{"compound": "RaBe2H6", "space_group": "C2/c", "method": "r2SCAN", "effective mass of holes at an angle of 26° to [101] [m₀]": 0.84, "hole effective mass along b [m₀]": 2.1, "effective mass of holes at an angle of 17° to [10−1] [m₀]": 4.1}
{"compound": "AuO", "space_group": "P2_1/c", "method": "r2SCAN+rVV10", "mh* along [10−1] [m₀]": 0.38, "hole effective mass along b [m₀]": 0.68, "hole effective mass at 27° from the normal to the bc plane [m₀]": 3.2}
{"compound": "Sr2CuReN4", "space_group": "P21/m", "method": "r2SCAN", "effective mass of holes at an angle of 2° to [101] [m₀]": 1.4, "hole effective mass along b [m₀]": 3.2, "effective mass of holes at an angle of 10° to [10−1] [m₀]": 40}
{"compound": "BeC4O4·4H2O", "space_group": "Cmcm", "method": "r2SCAN+rVV10", "mh* along a [m₀]": 3.4, "m*h,∥c [m₀]": 15}
{"compound": "siliceous ferrierite (silicon dioxide)", "space_group": "Immm", "method": "r2SCAN", "hole effective mass along b [m₀]": 2.5, "mh* along a [m₀]": 3.4, "m*h,∥c [m₀]": 38}
{"compound": "PdAuF5", "space_group": "C2/c", "method": "r2SCAN", "mh* (5° from c*) [m₀]": 1.8, "hole effective mass mh* at 5° from [100] [m₀]": 6.7, "hole effective mass along b [m₀]": 15}
{"compound": "Bi2NiO6", "space_group": "P4_2/mnm", "method": "r2SCAN+U", "mh (∥ ab) [m₀]": 12, "m*h,∥c [m₀]": 5.1}
{"compound": "LiGdS2", "space_group": "I4_1/amd", "method": "r2SCAN", "mh (∥ ab) [m₀]": 1.0, "m*h,∥c [m₀]": 1.3}
{"compound": "GeSb (germanium antimonide)", "space_group": "C2/m", "method": "r2SCAN+rVV10", "hole effective mass along b [m₀]": 0.14, "mh* (⊥ bc plane) [m₀]": 0.26, "m*h,∥c [m₀]": 0.52}
{"compound": "Gd3Al4CmO12", "space_group": "Pm", "method": "r2SCAN", "hole effective mass mh* at 5° from [100] [m₀]": 2.3, "mh* (5° from c*) [m₀]": 15, "hole effective mass along b [m₀]": 26}
{"compound": "Zr3Au4Sn4", "space_group": "I-42m", "method": "r2SCAN", "mh (∥ ab) [m₀]": 0.36}
{"compound": "Sr2ZnSbAs", "space_group": "Cmc21", "method": "r2SCAN+rVV10", "mh* along a [m₀]": 0.17, "m*h,∥c [m₀]": 1.2, "hole effective mass along b [m₀]": 1.3}
{"compound": "RbCuCoCl4", "space_group": "P2_1/m", "method": "r2SCAN+U+rVV10", "hole effective mass along b [m₀]": 3.2, "hole effective mass mh* at 2° from [100] [m₀]": 42}
{"compound": "Ag7NbS6", "space_group": "P1", "method": "r2SCAN", "hole effective mass at 15° from the normal to the bc plane [m₀]": 0.37, "mh at 11° to [001] [m₀]": 1.7, "effective mass of holes at 12° to the ac-plane normal [m₀]": 4.9}
{"compound": "Li3NpSb2Se6", "space_group": "C2/m", "method": "r2SCAN", "mh* (15° from c*) [m₀]": 9.7, "hole effective mass along b [m₀]": 11, "hole effective mass mh* at 15° from [100] [m₀]": 43}
{"compound": "C13H13N5S", "space_group": "P-1", "method": "r2SCAN+rVV10", "effective mass of holes at an angle of 7° to [1−10] [m₀]": 6.9, "mh* (9° from c*) [m₀]": 20}